Computed values

DFT (r2SCAN) predicts that a La4ZnAl2(10-11) slab (space group No. 166) (13.4 Å film) has a WF of 2.97 eV.
r²SCAN+SOC gives a TaGe(001) slab (space group No. 198) (12.7 Å film) a WF of 4.23 eV.
r²SCAN-L gives a Cu5Ge(100) slab (space group No. 65) (7.3 Å film) a WF of 4.56 eV.
optPBE-vdW predicts that the (001) surface of Ti5Ir6Zn (space group Immm) (12.3 Å film) has a WF of 4.72 eV.
HSE03 predicts that a VSnO2(11-20) slab (space group No. 166) (7.6 Å film) (remark: doubtful: this k-mesh is coarse for a metal) has a WF of 3.92 eV.
hybrid DFT (HSE06) gives a Nb2PtAl3(10-10) slab (space group No. 194) (13.5 Å film) a WF of 3.96 eV.
DFT-PBEsol predicts that a HfRhNiSn(110) slab (space group No. 216) (9.0 Å film) has a WF of 4.19 eV.
HSEsol+SOC predicts that a VNiGe(010) slab (space group No. 11) (4.0 Å film) has a WF of 4.76 eV.
DFT-PBEsol gives the (10-11) surface of CoNi4 (space group R-3m) (4.2 Å film) a WF of 4.91 eV.
TM gives a thin (100)-oriented layer of TiNiSi2 (about 11 Å thick (on the ordered crystal's own axes), with Ta for the outermost Ti) a WF of 4.64 eV.
PBEsol+SOC gives the (110) surface of TiMnCoGe (space group F-43m) (4.1 Å film) (remark: doubtful) a WF of 4.30 eV.
hybrid DFT (HSE06) gives an Ag8In3(100) slab (space group No. 12) (9.0 Å film) a WF of 4.02 eV.
DFT (r2SCAN) gives a Pt6Ni5P(010) slab (space group No. 71) (10.4 Å film) a WF of 5.22 eV.
DFT (r2SCAN) gives a ZrAgAl(110) slab (space group No. 63) (9.1 Å film) a WF of 3.25 eV.
r²SCAN+SOC gives a Ta4Ga2N(100) slab (space group No. 55) (7.2 Å film) a WF of 4.44 eV.
DFT (r2SCAN) predicts that an AlB2-type HfB2(11-20) slab (7.8 Å film) has a WF of 4.31 eV. As measured, HfB2 (P6/mmm) has a work function of 3.6 eV (298 K).